Simulation summary

r2SCAN+rVV10 gives dipotassium triselenide in #36 a CBM effective mass of 0.50 m₀. DFT (r2SCAN) gives murchisite (Cr<sub>5</sub>S<sub>6</sub>) in #163 (remark: metallic, and in good metals electrons carry most of the heat) a B/G ratio of 3.17, a longitudinal sound velocity v<sub>L</sub> of 5.34 km/s, a shear wave velocity of 2.52 km/s, a Debye sound velocity v<sub>D</sub> of 2.83 km/s, a Debye temperature θ<sub>D</sub> of 330 K and a minimal lattice thermal conductivity (k<sub>min</sub>) of 0.89 W/mK. r2SCAN+rVV10 gives CaYbSbI in #160 a ħω_p (intraband, unscreened) of 0.41 eV, a lowest-energy plasmon of 13.82 eV, a solar absorptivity of the opaque material of 75 %, a visible light transmittance of a 10 nm film of 60 %, a hyperbolic spectral bandwidth Δ(ħω) of 0.00 eV and an average interband ε₂ between 800 and 2500 nm of 3.1. r2SCAN+rVV10 gives C<sub>5</sub>H<sub>5</sub>NO<sub>3</sub>SZn in #14 a number of electrons in occupied 2p states per C atom of 2.9, an occupied C 2p band center relative to the valence band maximum of -5.30 eV, a number of electrons in occupied 2p states per O atom of 5.0, an occupied O 2p band center relative to the valence band maximum of -3.56 eV, a number of electrons in occupied 3p states per S atom of 2.1 and an occupied S 3p band center relative to the valence band maximum of -5.16 eV.